Calculations on ordered Ge0.75Si0.25 (space group C2/m) with MACE-MPA-0 (machine-learned potential) yield a volume per atom of 22 A^3/atom.